Calculated properties

[PET-MAD-S 1.6 (machine-learned potential)] trigonal In2N3Sc (space group P3m1): lowest Γ-point phonon frequency excluding acoustic modes (imaginary reported as negative) = 74.23 cm^-1
[DFT (PBEsol)] CdTiN2 (space group R-3m): C13 = 123.7 GPa, C33 = 333.6 GPa, C44 = 24.29 GPa, ν (Hill average) = 0.354